Simulation summary

Task: estimate the r2SCAN+rVV10 result for VS3 in P2_1/m, No. 11 (remark: without scattering by spins).
Answer: lattice thermal conductivity κa at 300 K from r2SCAN BTE calculations 9.52 W/(m K), phonon thermal conductivity along b at 300 K from r²SCAN Boltzmann transport calculations 13.35 W/(m K), lattice thermal conductivity along the c axis at 300 K (BTE, r2SCAN) 1.38 W/(m K), direction-averaged phonon thermal conductivity of the isotopically pure crystal at 300 K from the Boltzmann transport equation with r2SCAN 8.09 W/(m K) and maximum directional lattice thermal conductivity at 300 K from the Boltzmann transport equation with r2SCAN 13.35 W/(m K)